According to transition-state theory on HSE06-D3(BJ)//r2SCAN+rVV10 with a ωB97M-V cluster correction, the etch step (*O)3SiF + CF4(g) → (*O)2SiF2 + *OCF3 (CF4 breaking the Si-O back bond) on a-SiO2 (4.1 OH/nm²) (site: Si, initial bonds: F 1.58 Å, O 1.60 Å, O 1.61 Å, O 1.63 Å, bond broken: 1.63 Å, cell area: 1.45 nm²) (remark: r2SCAN+rVV10 missed its lab check on barriers; one patch of a glass that a learned potential made; one site of one small amorphous model; the reference surface relaxed to a lower form; the surface is metastable, as it has a lower form) has a log10(r/s⁻¹) for barrier crossing per vacant site from the gas at 1 Torr and 25 °C of -48.1, a log10(r/s⁻¹) for barrier crossing per vacant site from the gas at 1 Torr and 250 °C of -26.5, a log10(r/s⁻¹) for barrier crossing per vacant site from the gas at 1 Torr and 600 °C of -14.8, a log10 of the elementary-step rate constant in s⁻¹ from the adsorbed state at T = 25 °C of -41.9, a log10 of the elementary-step rate constant in s⁻¹ from the adsorbed state at T = 250 °C of -18.8 and a log10 of the elementary-step rate constant in s⁻¹ from the adsorbed state at T = 600 °C of -6.5.